First-principles data

1. vapor-phase oxidative addition (OA) step RhCl(CO) + SiHCl₃ → RhH(SiCl₃)Cl(CO): ωB97X-D3(BJ) r_Si–H (broken bond, product geometry) 2.53 angstrom, Si–H Mayer bond order in the product (broken bond) 0.06, distance between the newly bonded Rh and Si atoms in the product 2.24 angstrom, Mayer bond order of the new Rh-Si bond in the product 1.08, distance between the newly bonded Rh and H atoms in the product 1.51 angstrom, Mayer bond order of the new Rh-H bond in the product 0.92